Calculated properties

Compound; System; Functional; Remark; Result
the aqueous cleavage of the Si-O bond of Si(OSiH3)(OH)2-OH (a cluster model of SiO2) by HF2⁻ with NH4⁺; 3 further explicit waters, etchant at 1 mol/L, its parts already together, associative path; PBE0-D3(BJ)/SMD//B3LYP-D4; this method missed its lab check; "free energy of the pre-reaction complex with respect to the isolated reactants at 25 °C 8.9 kJ mol⁻¹; free energy of TS1 (Si–F formation with H transfer) relative to the isolated reactants at 25 °C 44.1 kJ mol⁻¹; ΔG(INT1, adduct) at 25 °C relative to separated reactants 31.0 kJ mol⁻¹; free energy of intermediate 2 (an adduct) with respect to the isolated reactants at 25 °C 24.6 kJ mol⁻¹; G(INT3, adduct) − G(separated reactants) at 25 °C 31.6 kJ mol⁻¹; ΔG(TS3, Si–O cleavage) vs. separated reactants at 25 °C 36.8 kJ mol⁻¹"
oxidation in aqueous solution of the Si-Si bond in SiH-Si at a corner atom of a ten-silicon-atom cage capped with H, mimicking a (111) face, by ClO⁻ ions; multistep oxidation in 1 M etchant with 3 extra explicit solvent waters; PBE0-D3(BJ)/SMD//B3LYP-D4; this method missed its lab check; "free energy of the pre-reaction complex with respect to the isolated reactants at 25 °C 29.2 kJ mol⁻¹; Gibbs free energy of the first transition state (Si-O bond formation) relative to the separated reactants at 25 °C 48.0 kJ mol⁻¹; intermediate Gibbs free energy w.r.t. reactants at infinite separation (unbroken bond, 25 °C) 41.8 kJ mol⁻¹; Gibbs energy of the second transition state relative to the separated reactants (Si-O forms, Si-Si breaks and O-Cl breaks, 25 °C) 52.6 kJ/mol; product-complex free energy at 25 °C, referenced to the free reactants -387.7 kJ mol⁻¹"
aqueous SiH(GeH3)2-OH + H3PO4 reaction (Si–O cleavage, SiGe cluster model); reactants plus 3 explicit H2O, etchant conc. 1 M, direct non-adduct route; r²SCAN-D4/SMD//B3LYP-D4; this method missed its lab check; "free energy of the pre-reaction complex with respect to the isolated reactants at 25 °C 11.9 kJ mol⁻¹; TS Gibbs energy relative to the separated reactants at 25 °C (Si-O formation, Si-O rupture, H transfer) 56.3 kJ mol⁻¹; product-complex free energy at 25 °C, referenced to the free reactants 2.1 kJ mol⁻¹"
aqueous Ga(OH)F(H2O)-NHGa(OH)2(H2O) + HF reaction (Ga–N cleavage, GaN cluster model); 3 additional explicit waters, etchant concentration 1 mol/L, via initial coordination of the entering group to the metal; ωB97M-V/C-PCM//B3LYP-D4; "this method missed its lab check; includes the metal's uptake of water; the metal may hold too few waters; forms with a further bridge, which can be much lower, were left out"; "free energy of the pre-reaction complex with respect to the isolated reactants at 25 °C -4.6 kJ mol⁻¹; Gibbs free energy of the first transition state (Ga-F bond formation) relative to the separated reactants at 25 °C 2.0 kJ mol⁻¹; intermediate free energy referenced to the free reactants (bond not yet broken, entering group other than water bonded to the metal, 25 °C) -39.9 kJ mol⁻¹; free energy of the second transition state (Ga–N bond breaking) relative to the isolated reactants at 25 °C 24.1 kJ mol⁻¹; product-complex free energy at 25 °C, referenced to the free reactants -37.2 kJ mol⁻¹"
aqueous Si-Si bond oxidation by H2O2 with added NH3 in the SiH2F-SiH3 cluster used to model silicon; 3 extra waters included explicitly, relative to the preassociated etchant at 1 M, multistep oxidation path; DLPNO-CCSD(T)/CBS//B3LYP-D4 plus ωB97M-V/SMD solvation; this method missed its lab check; "free energy of the pre-reaction complex with respect to the isolated reactants at 25 °C 27.0 kJ mol⁻¹; Gibbs free energy of the first transition state (Si-O bond formation and 2 H transfers) relative to the separated reactants at 25 °C 44.2 kJ mol⁻¹; Gibbs free energy of the intermediate (adduct) relative to the separated reactants at 25 °C 6.9 kJ mol⁻¹; Gibbs free energy of TS2 (Si–O formation, Si–Si and O–O cleavage, H transfer) relative to the separated reactants at 25 °C 27.6 kJ mol⁻¹; product-complex free energy at 25 °C, referenced to the free reactants -529.4 kJ mol⁻¹"
Si(SiH3)(OH)2-SiH3 + HO2⁻ reaction in water (Si–Si bond oxidation, silicon cluster model); multistep oxidation in 1 M etchant with 6 extra explicit solvent waters; ωB97M-V/C-PCM//B3LYP-D4; this method missed its lab check; "free energy of the pre-reaction complex with respect to the isolated reactants at 25 °C -22.2 kJ mol⁻¹; Gibbs free energy of the first transition state (Si-O bond formation) relative to the separated reactants at 25 °C 10.1 kJ mol⁻¹; Gibbs free energy of the intermediate (adduct) relative to the separated reactants at 25 °C -6.6 kJ mol⁻¹; Gibbs free energy of TS2 (Si–O formation, Si–Si and O–O cleavage, H transfer) relative to the separated reactants at 25 °C 15.5 kJ mol⁻¹; product-complex free energy at 25 °C, referenced to the free reactants -565.6 kJ mol⁻¹"
aqueous Si(OH)3-OSiH3 + H3PO4 reaction (Si–O cleavage, SiO2 cluster model); no added explicit water, 1 mol L⁻¹ etchant, associative reaction path; PBE0-D3(BJ)/SMD//B3LYP-D4; this method missed its lab check; "free energy of the pre-reaction complex with respect to the isolated reactants at 25 °C 9.2 kJ mol⁻¹; free energy of TS1 (Si–O formation with H transfer) relative to the isolated reactants at 25 °C 74.7 kJ mol⁻¹; Gibbs free energy of the intermediate (adduct) relative to the separated reactants at 25 °C 60.5 kJ mol⁻¹; product-complex free energy at 25 °C, referenced to the free reactants 19.3 kJ mol⁻¹"
the aqueous oxidation of the Ge-Si bond of GeH2(SiH3)-SiH3 (a cluster model of SiGe) by H2O2; 1 further explicit water, etchant at 1 mol/L, multistep oxidation; LC-ωPBE-D3(BJ)/SMD//B3LYP-D4; this method missed its lab check; "free energy of the pre-reaction complex with respect to the isolated reactants at 25 °C 26.5 kJ mol⁻¹; Gibbs free energy of the first transition state (Si-O bond formation) relative to the separated reactants at 25 °C 148.7 kJ mol⁻¹; intermediate Gibbs free energy w.r.t. reactants at infinite separation (unbroken bond, 25 °C) 143.3 kJ mol⁻¹; Gibbs energy of the second transition state relative to the separated reactants (Ge-O forms, Ge-Si breaks and O-O breaks, 25 °C) 151.7 kJ/mol; product-complex free energy at 25 °C, referenced to the free reactants -392.8 kJ mol⁻¹"
breaking by OH⁻ in the presence of N(CH3)4⁺, in water, of the Si-Si bond of an edge Si(OH)F-Si on a ten-atom silicon cage capped with H (a (100)-face cluster model of silicon); 1 M pre-complexed etchant, +3 explicit H2O, associative route; LC-ωPBE-D3(BJ)/SMD//B3LYP-D4; this method missed its lab check; "free energy of the pre-reaction complex with respect to the isolated reactants at 25 °C -31.9 kJ mol⁻¹; Gibbs free energy of the first transition state (Si-O bond formation and 2 H transfers) relative to the separated reactants at 25 °C 25.2 kJ mol⁻¹; ΔG(INT1, adduct) at 25 °C relative to separated reactants -27.9 kJ mol⁻¹; free energy of the Si–Si cleavage transition state TS2 at 25 °C relative to the reactants at infinite separation -12.2 kJ mol⁻¹; Gibbs energy of the 2nd intermediate with respect to the infinitely separated reactants at 25 °C (bond ruptured, new group attached to the centre) -32.2 kJ mol⁻¹; free energy of the H-transfer transition state TS3 relative to the isolated reactants at 25 °C -23.7 kJ mol⁻¹"
aqueous Sn(OH)3-OSn(OH)3 + H3PO4 reaction (Sn–O cleavage, SnO2 cluster model); 6 additional explicit waters, etchant concentration 1 mol/L, via initial coordination of the entering group to the metal; r²SCAN-D4/SMD//B3LYP-D4; "this method missed its lab check; includes the metal's uptake of water; the metal may hold too few waters; forms with a further bridge, which can be much lower, were left out"; "free energy of the pre-reaction complex with respect to the isolated reactants at 25 °C -137.5 kJ mol⁻¹; Gibbs free energy of the first transition state (Sn-O bond formation) relative to the separated reactants at 25 °C -88.2 kJ mol⁻¹; intermediate free energy referenced to the free reactants (bond not yet broken, entering group other than water bonded to the metal, 25 °C) -141.3 kJ mol⁻¹; relative free energy of the second TS (reference: separated reactants), new Sn–O bond forming as an Sn–O bond breaks, 25 °C -79.5 kJ mol⁻¹; product-complex free energy at 25 °C, referenced to the free reactants -122.6 kJ mol⁻¹"
aqueous cleavage, by acid hydrolysis with H3O⁺, of the Ti-O bond of TiF3-OSi(OH)3 in a cluster model of titanium silicate; 3 additional explicit water molecules, 1 M etchant, hydrolysis; ωB97M-V/C-PCM//B3LYP-D4; "this method missed its lab check; includes the metal's uptake of water; the metal may hold too few waters; forms with a further bridge, which can be much lower, were left out"; "free energy of the pre-reaction complex with respect to the isolated reactants at 25 °C -15.7 kJ mol⁻¹; G(TS) − ΣG(isolated reactants) for Ti–O bond cleavage at 25 °C 37.2 kJ mol⁻¹; product-complex free energy at 25 °C, referenced to the free reactants -15.6 kJ mol⁻¹"
the aqueous cleavage of the Si-H bond of Si(SiH3)3-H (a cluster model of silicon) by OH⁻; no further explicit waters, etchant at 1 mol/L, associative path; r²SCAN-D4/SMD//B3LYP-D4; "this method missed its lab check; with so few waters the separated reactants lie too high, so the etchant seems too reactive"; "free energy of the pre-reaction complex with respect to the isolated reactants at 25 °C 15.0 kJ mol⁻¹; Gibbs free energy of the intermediate (adduct) relative to the separated reactants at 25 °C -19.8 kJ mol⁻¹; G(TS2) − G(separated reactants) for the Si–H bond-breaking and H-transfer step at 25 °C 22.3 kJ mol⁻¹; product-complex free energy at 25 °C, referenced to the free reactants -82.0 kJ mol⁻¹"
the aqueous cleavage of the Si-Si bond of SiH-Si at a corner of a ten-atom cage cut from silicon and capped with H, as on a (111) face (a cluster model of silicon) by NH2O⁻; 3 further explicit waters, etchant at 1 mol/L, associative path; r²SCAN-D4/SMD//B3LYP-D4; this method missed its lab check; "free energy of the pre-reaction complex with respect to the isolated reactants at 25 °C 22.6 kJ mol⁻¹; Gibbs free energy of the first transition state (Si-O bond formation) relative to the separated reactants at 25 °C 32.9 kJ mol⁻¹; ΔG(INT1, adduct) at 25 °C relative to separated reactants 10.7 kJ mol⁻¹; Gibbs energy of the 2nd intermediate with respect to the infinitely separated reactants at 25 °C (bond ruptured, new group attached to the centre) 58.3 kJ mol⁻¹; free energy of the H-transfer transition state TS3 relative to the isolated reactants at 25 °C 70.0 kJ mol⁻¹; product-complex free energy at 25 °C, referenced to the free reactants -13.3 kJ mol⁻¹"
Ge-Ge bond cleavage in Ge(GeH3)(OH)2-GeH3 (a cluster model of germanium) by OH⁻ in aqueous solution; 1 M etchant, 4 more waters treated explicitly, associative channel; r²SCAN-D4/SMD//B3LYP-D4; this method missed its lab check; "free energy of the pre-reaction complex with respect to the isolated reactants at 25 °C -2.9 kJ mol⁻¹; free energy of TS1 (Ge–O formation with H transfer) relative to the isolated reactants at 25 °C 23.5 kJ mol⁻¹; ΔG(INT1, adduct) at 25 °C relative to separated reactants 22.6 kJ mol⁻¹; free energy of the Ge–Ge cleavage transition state TS2 at 25 °C relative to the reactants at infinite separation 54.1 kJ mol⁻¹; Gibbs energy of the 2nd intermediate with respect to the infinitely separated reactants at 25 °C (bond ruptured, new group attached to the centre) 43.5 kJ mol⁻¹; free energy of the H-transfer transition state TS3 relative to the isolated reactants at 25 °C 52.0 kJ mol⁻¹"